Computed values

HfNbO6Sr2 in P4/mmm, under an applied pressure of 5 GPa by r2SCAN -> D(E) averaged from about 0.2 eV below to about 0.2 eV above EF 0.226 states/eV per atom